First-principles data

* hexagonal HfZrCo<sub>4</sub>Si<sub>2</sub> (P-6m2, no. 187): r²SCAN mass per unit volume 8.52 g/cc, decomposition energy (negative if stable) 145 meV/atom, E<sub>coh</sub> per atom 5.53 eV per atom, density of states at the Fermi energy 0.60 per eV per atom